At the rMS-RPBEl level, GaBN2 (space group P3m1) shows a hole conductivity effective mass (directional harmonic mean) of 0.673 m₀.

At the DFT (LDA) level, TiAu3NaTe4 (space group P-43m) shows a hole conductivity effective mass (directional harmonic mean) of 0.323 m₀.

According to rSCAN, CdNa2Br4 (space group Cmmm) (uniaxially strained by -0.75% along [001]) (remark: doubtful) has a hole conductivity effective mass (directional harmonic mean) of 1.879 m₀.

According to rVV10, GeBr4 (space group I-42m) (under 1.5 GPa) (remark: doubtful) has a hole conductivity effective mass (directional harmonic mean) of 0.748 m₀.

According to LAK, 2H delafossite CuYO2 (under biaxial strain of +1.2% in the (10-10) plane) (remark: doubtful) has a hole conductivity effective mass (directional harmonic mean) of 3.926 m₀.

According to DFT-PBEsol, K2PbMo2O8 (space group R-3m) has a hole conductivity effective mass (directional harmonic mean) of 0.981 m₀.

According to rVV10, C6H3Cl3 (space group C2/c) (under 1 GPa) has a hole conductivity effective mass (directional harmonic mean) of 1.612 m₀.

At the DFT-PBEsol level, CdCu2GeSeS3 (space group P1) (remark: doubtful: the gap is so narrow that the bands may be inverted) shows a hole conductivity effective mass (directional harmonic mean) of 0.400 m₀.